1. Mg2GaAl3O8 [P1], neutral Mg vacancy (site 2 of 2), 28-atom cell, from the pure elements: MACE-MPA-0+D3(BJ) (machine-learned potential) energy of formation 7.86 eV